DFT results

crystal  symmetry  case  method  ΔE for the lowest-energy site swap of two unlike atoms [eV]
Li7Au2  P-3m1  elements: metals  r²SCAN  0.47